Calculated properties

Tc-Mn-Ga compound Tc₃Mn₄Ga₂ (space group P1̄) / DFT-r2SCAN / calculated bandgap: 0.0 eV
lithium zinc thiophosphate (LiZnPS₄) (space group I4̄) / r2SCAN+rVV10 / E_f: -0.8 eV per atom
Ba9 O24 Si6 Y2 (space group R3̄) / an estimate of Ce³⁺'s light (r2SCAN+U ΔSCF and a learned potential's force constants, scaled to measurement) / estimated E_em (Ce³⁺, 5d→4f): 3.01 eV
scheelite-type ScVO4 (space group I41/a), neutral O vacancy / DFT-r2SCAN / ΔM_tot per vacancy: 2 μB
O6 Sb2 W1 (space group P1̄) / derived from HSE06, and from the study of doping limits (r2SCAN, against HSE06's band edges) / separation of the n-type and p-type Fermi-level pinning energies: 1.81 eV
silver scandium selenide (AgScSe₂) (space group P3̄m1), (101̄2) surface / r2SCAN+rVV10 / ionization potential: 5.7 eV
ordered Ba₀.₄₃₇₅Sr₀.₅Ca₀.₀₆₂₅O₂ (space group P1) / r2SCAN0 / crystal density: 5.01 g/cm^3 / decomposition energy ΔE_d (compound minus competing phases): 32 meV/atom
Al6Ge5 (space group R-3c) / r2SCAN+rVV10 / crystal density: 3.97 g/cm^3 / decomposition energy ΔE_d (compound minus competing phases): 47 meV/atom / E_coh: 3.84 eV per atom
yttrium scandium oxide (YSc₃O₆) (space group Ia3̄) / r2SCAN+rVV10 / G-modulus: 80 GPa / Young's modulus of elasticity: 208 GPa
scandium sesquitelluride (Sc₂Te₃) (space group P3m1) / DFT-HSE06 / calculated bandgap: 1.0 eV
AlB2-type hafnium diboride(101̄2) surface (space group P6/mmm) / DFT-r2SCAN / workfunction: 4.0 eV; vs measured: HfB2 (P6/mmm): work function = 3.5 eV (thermionic emission)
lithium hafnium sulfide (LiHf₃S₆) (space group P3̄1m) / rev-vdW-DF2 (remark: with most of the surface rearranged) / average surface energy of the equilibrium crystal shape: 0.53 J/m² / Wulff area fraction of the main facet family: 39 % / Wulff shape flatness: 2.32 / crystal elongation from the Wulff construction: 1 / sphericity of the Wulff shape: 0.82 / energy of formation for a particle 5 nanometres in size: -1.545 eV per atom